{"compound": "B2 nickel monoaluminide", "space_group": "Pm-3m", "system": "substitutional Ir on the Al site (Ir_Al), substitution level 1/16", "method": "PBEsol", "DOS within ~0.4 eV of EF [states/eV per atom]": 0.448}